Computed values

* (101) Ruddlesden-Popper Sr₃Fe₂O₆ surface, terminated by FeO over O, from the bulk band edges: r2SCAN+U ionization potential 4.74 eV
* ferroelectric orthorhombic hafnia, titanium incorporated on the hafnium sublattice complexed with a hydrogen interstitial: r2SCAN (remark: some electrons of Ti_Hf–H_i(-6) may be the host's own; Ti_Hf–H_i(-6) may not be converged) transition level above valence band (-3/-6) 5.02 eV
* Zr5ZnSb3 (space group P63/mcm), (0001) surface, ending in half a plane of Zr2Zn over Zr3Sb3: r2SCAN surface energy 1.50 J/m²
* (100) MgZn₂S₃ surface (space group Cmc2₁), terminated by ZnS over MgS: r2SCAN outer atoms move out from slab middle (Zn) -0.43 Å, outer atoms move out from slab middle (S) 0.08 Å
* r-boron monosulfide (space group R3̄m), oxygen incorporated on the sulfur sublattice, in the growth limit that most favours this defect: r2SCAN+rVV10 with HSE06 band edges formation energy with Fermi level in mid gap 1.99 eV
* (011̄2) LaSb₅O₁₂ surface (space group R3̄m), terminated by 2 O over LaSb, from the bulk band edges: r2SCAN electron affinity 3.02 eV
* LaAlO₃ (LAO) (space group Cmcm), lanthanum self-interstitial, in the growth limit that most favours this defect: r2SCAN with HSE06 band edges (remark: further charges may be stable) formation energy with Fermi level at valence band top (charge +3) -10.45 eV, formation energy with Fermi level at valence band top (charge +2) -5.43 eV
* (011) K₂NaAlP₂ surface (space group Ibam), terminated by P over K: r2SCAN+rVV10 surface energy 0.63 J/m²
* Ag2PdBr5 (space group Cmcm): r2SCAN+rVV10 nearest neighbours (Pd–Br) 2.45 Å, nearest neighbours (Ag–Br) 2.71 Å
* Rb₄Th₂(P₂Se₆)₃ (space group P1̄), antimony incorporated on the selenium sublattice, Wyckoff 2i, x = 0.11, y = 0.27, z = 0.83, growth conditions giving the defect its lowest formation energy: r2SCAN+rVV10 with HSE06 band edges formation energy with Fermi level at valence band top (charge +1) 0.69 eV, formation energy with Fermi level at valence band top (charge 0) 1.83 eV, formation energy with Fermi level at valence band top (charge -1) 3.10 eV
* BN (space group F-43m), Si on B's site next to Si on B's site: HSE06 net spin moment (charge +2) 0 μB, net spin moment (charge +1) 1 μB, net spin moment (charge 0) 0 μB
* TbSF (space group P4/nmm), hydrogen interstitial, in the growth limit that most favours this defect: r2SCAN with HSE06 band edges formation energy with Fermi level in mid gap 1.34 eV
* (110) Ag₂Al₂SeS₃ surface (space group C2), terminated by Ag over S and Ag, from the bulk band edges: r2SCAN ionization potential 5.97 eV
* HfTiO₄ (hafnium titanate) (space group P2/c), oxygen self-interstitial: r2SCAN with HSE06 band edges (remark: further charges may be stable) zero phonon line (hole capture at charge -1) 2.58 eV, relaxation energy (hole capture at charge -1) 2.14 eV
* BaTeS3 (space group Pnma), Cl on S's site, site 4c at 0.13 0.25 0.56, in the growth that favours it most: r2SCAN+rVV10 with HSE06 band edges formation energy with Fermi level in mid gap 1.12 eV
* Ba₄Ga₂O₇ (space group P2₁/c): r2SCAN energy of formation -2.66 eV per atom